Simulation summary

According to HSE06 ΔSCF on r2SCAN geometries, the nitrogen-hydrogen pair (N_O–H_i) in alpha-tin monoxide (charge 0, atom: N with 1 H at 1.03 Å, 3 Sn at 2.18 to 2.19 Å and 2 O at 2.70 Å, part of the defect) (remark: such values missed their lab check) has a N 1s core-level binding energy shift relative to substitutional N on the O site in charge state -1 of 1.10 eV. At the DFT-HSE06 level, rhodium at the germanium position (RhGe) in alpha-quartz germanium dioxide (remark: not converged with the cell's size; less sure for a partly filled d or f shell; the carriers may be the host's own; a charge may not be stable; the host's gap may be too narrow) shows a trap level Et − Ev (+4/+2) of 0.65 eV and a trap depth Ec − Et (+4/+2) of 4.94 eV. According to HSE06+rVV10 on r2SCAN+rVV10 geometries, one V atom on free-standing monolayer 1H-MoSe2 with two neighbouring empty Se columns (remark: not checked against measurements; leaving the opening costs more) has a through-plane migration barrier across the sheet from the landing site of 0.60 eV and a ΔE‡ for passage through the sheet from the most stable site of 0.89 eV. According to DFT-HSE06, the germanium-magnesium pair (GeAl–MgAl) in α-alumina (space group No. 167) (charge -1, spin 1/2, about C3 symmetry, nucleus: Ge with 6 O at 2.02 to 2.04 Å, part of the defect and with the most spin) (remark: this charge is never the stable one; the isotropic part lacks core polarization) has an a_iso(⁷³Ge) of -1591 MHz and a uniaxial part (A∥ − A_iso)/2 of the Ge-73 hyperfine tensor of -2.33 MHz. At the HSE06 on r2SCAN+rVV10 geometries level, Zn and Zr co-doped wurtzite AlN (16.7% and 16.7% of cation sites, respectively) ((0001) film, +3% biaxial strain, one Al32Zn8Zr8N48 SQS, lowest-barrier unconstrained switching path found, 48 f.u.) (remark: not checked against measurements) shows a polarization reversal barrier of 56.4 meV per formula unit. At the rev-vdW-DF2 level, SiH3N(CH3)2* → SiH2N(CH3)2* + H* on Si-terminated NbSi2(10-12) with 13.7 Si/nm² preadsorbed (1.53 nm² of surface per periodic cell) (remark: this method missed its lab check on clean surfaces' barriers; the layer has a lower arrangement that the search missed; the barrier may be too high, as the path starts above the reactants' lowest state) shows an Ea,app (from the gas-phase reactant) of -0.06 eV. At the harmonic transition-state theory on RPBE//rev-vdW-DF2 level, the elementary step CH3OH* → CH3* + OH* over Rh(211) in the presence of 2.8 preadsorbed CH2CHCH2 species per nm² (1.07 nm² of surface per periodic cell) (remark: the reactant is unbound in this method, so this means little) shows a log10 k_fwd (s⁻¹) at 200 °C of -6.6, a log10 k_fwd (s⁻¹) at 300 °C of -3.2 and a log10 k_fwd (s⁻¹) at 400 °C of -0.7. According to DFT-r2SCAN, oxygen-deficient ferroelectric o-phase ZrO2 (Pca2_1), uncompensated, O-site vacancy fraction 3.12% ((001)-oriented film under 0% in-plane biaxial strain, Zr32O62 cell, homogeneous switching through the tetragonal structure) (remark: not checked against measurements) has a polarization reversal barrier of 43.4 meV per formula unit, an energy difference between the reversed and initial states at fixed dopant positions of 0.1 meV per formula unit and a c-axis spontaneous polarization, half the polarization change on switching of 53.7 μC/cm2. According to r2SCAN molecular dynamics, a recoiling Al atom in aluminum arsenide (AlAs) (space group No. 216) (10.9 eV PKA bonded to 4 As, 144-atom supercell, 0 K, recoil along [0.27 -0.77 1], 48° from the direction to a bonded neighbor, impact parameter 1.0 Å relative to the Al atom 3.9 Å ahead, single trajectory) has a recoil atom displacement after 405.04 fs of 4.83 angstrom. According to LAK on r2SCAN geometries, an O atom (bonded to 1 Ga and 3 Zn; 2.81 Å from the defect) at an O vacancy holding one H (charge +1; as H on metal; the missing O was bonded to 1 In, 1 Ga and 1 Zn; nearest metals Ga at 1.9 Å, Zn at 2.2 Å, Zn at 2.7 Å, In at 3.0 Å and Ga at 3.7 Å) in In-Ga-Zn oxide (amorphous, 2:1:2 metal atomic ratio) (remark: such values missed their lab check; a learned potential made the glass) has a C_Q (e²qQ/h) of ¹⁷O of 3.98 MHz. According to r2SCAN molecular dynamics, one impact of a neutral 25 eV F atom on fluorine-terminated silicon (100) in the 2×1 reconstruction (one F at each end of every dimer) (incidence normal to the surface, impact site 0.1 Å from the uppermost Si atom, passing 0.59 Å from F sitting 1.5 Å above the top and 0.10 Å from Si sitting at the top, target at 0 K, depths relative to the host's topmost atom, positive down) (remark: one trajectory, not a mean) has a distance from the projectile to the nearest atom at 0.6 fs of 2.83 angstrom, a distance from the projectile to the nearest atom at 4.5 fs of 2.22 angstrom, a distance from the projectile to the nearest atom at 8.5 fs of 1.63 angstrom, a distance from the projectile to the nearest atom at 12.8 fs of 1.18 angstrom, a distance from the projectile to the nearest atom at 16.9 fs of 1.26 angstrom and a distance from the projectile to the nearest atom at 18.7 fs of 1.48 angstrom. According to ωB97M-V/SMD//B3LYP-D4, the Si(OH)3-Si(SiH3)2GeH3/HF2⁻ etch reaction (SiGe cluster model, Si-Si bond breaking, aqueous) (3 extra explicit H2O, [etchant] = 1 M, associative pathway) (remark: this method missed its lab check) has a contribution of the gas-phase electronic energy to Δ‡G at T = 25 °C of -112.6 kJ mol⁻¹, a continuum solvation contribution to the Gibbs energy of activation at 25 °C of 80.4 kJ mol⁻¹, a zero-point energy contribution to the Gibbs free energy of activation at 25 °C of 11.2 kJ mol⁻¹, a thermal enthalpy term ΔH‡_therm of the Gibbs energy of activation at 25 °C of -0.6 kJ mol⁻¹ and an activation entropy term −TΔS‡ at 25 °C of 55.8 kJ mol⁻¹.